Q: What does r2SCAN+rVV10 give for PbS in Cmcm, no. 63?
A: The density-of-states mass of the electrons is 0.94 mₑ, the electron mass in the lightest direction is 0.09 mₑ, the electron mass in the heaviest direction is 3.20 mₑ, the electrons' distance to the next band at their edge is 3.35 eV, the density-of-states mass of the holes is 0.61 mₑ and the hole mass in the lightest direction is 0.18 mₑ.
In the lab, PbS (Fm-3m) shows a hole mass of 0.1 m_e. In the lab, PbS (halite, Fm-3m) shows an electron mass of 0.16 m_e (density-of-states).

Task: estimate the r2SCAN result for hexagonal Na3P in P63/mmc, no. 194.
Answer: density-of-states mass of the electrons 0.147 mₑ, electron mass in the lightest direction 0.144 mₑ, electron mass in the heaviest direction 0.161 mₑ, electrons' distance to the next band at their edge 2.22 eV, density-of-states mass of the holes 4.547 mₑ and hole mass in the lightest direction 1.60 mₑ

Q: What does r2SCAN+D4 give for ThNI in P4/nmm, no. 129?
A: The density-of-states mass of the electrons is 1.17 mₑ, the electrons' least distance to the next band, among the states near their edge is 0.61 eV, the electron mass in the lightest direction is 0.58 mₑ, the electron mass in the heaviest direction is 9.21 mₑ, the electrons' distance to the next band at their edge is 0.70 eV and the density-of-states mass of the holes is 5.86 mₑ.

Q: What does r2SCAN+D4 give for GaGe2Te in R3m, no. 160?
A: The density-of-states mass of the electrons is 0.36 mₑ, the electrons' least distance to the next band, among the states near their edge is 0.36 eV, the electron mass in the lightest direction is 0.08 mₑ, the electron mass in the heaviest direction is 22.81 mₑ, the electrons' distance to the next band at their edge is 0.75 eV and the density-of-states mass of the holes is 0.49 mₑ.

Q: What does r2SCAN+rVV10 give for tetragonal CsAuI3 perovskite?
A: The density-of-states mass of the electrons is 1.30 mₑ, the electron mass in the lightest direction is 0.13 mₑ, the electrons' distance to the next band at their edge is 2.20 eV, the density-of-states mass of the holes is 0.92 mₑ, the hole mass in the lightest direction is 0.13 mₑ and the hole mass in the heaviest direction is 2.27 mₑ.

Q: What does r2SCAN+D4 give for Lu2Cu2Se3S in P21/m, no. 11?
A: The density-of-states mass of the electrons is 1.76 mₑ, the electrons' least distance to the next band, among the states near their edge is 0.05 eV, the electron mass in the lightest direction is 0.25 mₑ, the electron mass in the heaviest direction is 5.67 mₑ, the electrons' distance to the next band at their edge is 0.28 eV and the density-of-states mass of the holes is 0.72 mₑ.

Q: What does r2SCAN give for SrGe2B2O8 in Pnma, no. 62?
A: The density-of-states mass of the electrons is 0.53 mₑ, the electron mass in the lightest direction is 0.51 mₑ, the electron mass in the heaviest direction is 0.57 mₑ, the electrons' distance to the next band at their edge is 1.37 eV, the density-of-states mass of the holes is 15.78 mₑ and the hole mass in the lightest direction is 10.65 mₑ.

Q: What does r2SCAN give for ordered W0.5Mo0.5Se2 in P-6m2, no. 187?
A: The density-of-states mass of the electrons is 2.31 mₑ, the electron mass in the lightest direction is 0.57 mₑ, the electron mass in the heaviest direction is 8.88 mₑ, the electrons' distance to the next band at their edge is 0.32 eV, the density-of-states mass of the holes is 1.02 mₑ and the hole mass in the lightest direction is 1.00 mₑ.

Task: estimate the r2SCAN+rVV10 result for CdGaAlTe4 in I-4, no. 82.
Answer: density-of-states mass of the electrons 0.34 mₑ, electron mass in the lightest direction 0.26 mₑ, electron mass in the heaviest direction 0.41 mₑ, electrons' distance to the next band at their edge 1.02 eV, density-of-states mass of the holes 1.26 mₑ and hole mass in the lightest direction 0.59 mₑ

Task: estimate the r2SCAN result for antifluorite K2PdCl6.
Answer: density-of-states mass of the electrons 1.432 mₑ, electron mass in the lightest direction 0.722 mₑ, electron mass in the heaviest direction 0.722 mₑ, electrons' distance to the next band at their edge 0.95 eV, density-of-states mass of the holes 7.565 mₑ and hole mass in the lightest direction 1.907 mₑ

Q: What does r2SCAN+rVV10 give for GaTeCl in Pnnm, no. 58?
A: The density-of-states mass of the electrons is 1.43 mₑ, the electron mass in the lightest direction is 0.20 mₑ, the electron mass in the heaviest direction is 3.72 mₑ, the electrons' distance to the next band at their edge is 0.15 eV, the density-of-states mass of the holes is 0.72 mₑ and the hole mass in the lightest direction is 0.20 mₑ.

Task: estimate the r2SCAN+U result for α-Fe2O3 in R-3c, no. 167.
Answer: density-of-states mass of the electrons 26.05 mₑ, electrons' least distance to the next band, among the states near their edge 0.01 eV, electron mass in the lightest direction 5.60 mₑ, electron mass in the heaviest direction 33.14 mₑ, electrons' distance to the next band at their edge 0.21 eV and density-of-states mass of the holes 5.85 mₑ